Computed values

r2SCAN meta-GGA gives ScWFe (space group Imma) an elastic stiffness C44 of 69.6 GPa, an elastic stiffness C55 of 69.3 GPa and an elastic stiffness C66 of 60.7 GPa.
r2SCAN meta-GGA gives tetragonal TiCu5Ga2 (space group P4/mmm) an elastic stiffness C11 of 255 GPa, an elastic stiffness C12 of 49.1 GPa, an elastic stiffness C13 of 136 GPa, an elastic stiffness C33 of 169 GPa, an elastic stiffness C44 of 91.5 GPa and an elastic stiffness C66 of 6.2 GPa.
r2SCAN meta-GGA gives orthorhombic Y2RhSi (space group Amm2) an elastic stiffness C44 of 35.6 GPa, an elastic stiffness C55 of 34.9 GPa and an elastic stiffness C66 of 43.7 GPa.
r2SCAN meta-GGA gives tetragonal LaCuIn5 (space group P4/mmm) an elastic stiffness C11 of 94.9 GPa, an elastic stiffness C12 of 33.2 GPa, an elastic stiffness C13 of 44.4 GPa, an elastic stiffness C33 of 101 GPa, an elastic stiffness C44 of 15.6 GPa and an elastic stiffness C66 of 35.8 GPa.
r2SCAN meta-GGA predicts that orthorhombic BiFeSe (space group Pbca) has an elastic stiffness C11 of 106 GPa, an elastic stiffness C12 of 40.5 GPa, an elastic stiffness C13 of 34.3 GPa, an elastic stiffness C22 of 112 GPa, an elastic stiffness C23 of 42.5 GPa and an elastic stiffness C33 of 86.0 GPa.
r2SCAN meta-GGA gives Sc2MgIr4Ga (space group P4/mmm) an elastic stiffness C11 of 314 GPa, an elastic stiffness C12 of 118 GPa, an elastic stiffness C13 of 137 GPa, an elastic stiffness C33 of 290 GPa, an elastic stiffness C44 of 97.7 GPa and an elastic stiffness C66 of 76.9 GPa.
r2SCAN meta-GGA predicts that rhombohedral Ag6InF12 (space group R-3) has an elastic stiffness C15 of -1.6 GPa.
r²SCAN+rVV10 predicts that rhombohedral RbK2BiBr6 (space group R3) has an elastic stiffness C15 of 0.8 GPa.
r²SCAN+U gives Ca2MnZrO6 (space group P21/c) an elastic stiffness C46 of 4.6 GPa.
r2SCAN meta-GGA predicts that tetragonal YPd6Ga (space group P4/mmm) has an elastic stiffness C11 of 184 GPa, an elastic stiffness C12 of 136 GPa, an elastic stiffness C13 of 136 GPa, an elastic stiffness C33 of 190 GPa, an elastic stiffness C44 of 74.1 GPa and an elastic stiffness C66 of 64.0 GPa.
r2SCAN meta-GGA predicts that LiBeP (space group P4/nmm) has an elastic stiffness C11 of 181 GPa, an elastic stiffness C12 of 7.0 GPa, an elastic stiffness C13 of 22.8 GPa, an elastic stiffness C33 of 119 GPa, an elastic stiffness C44 of 44.1 GPa and an elastic stiffness C66 of 22.1 GPa.
r2SCAN meta-GGA gives trigonal K2ReF6 (space group P-3m1) an elastic stiffness C11 of 61.1 GPa, an elastic stiffness C12 of 22.8 GPa, an elastic stiffness C13 of 22.3 GPa, an elastic stiffness C33 of 47.3 GPa, an elastic stiffness C44 of 15.3 GPa and an elastic stiffness C14 of -1.9 GPa.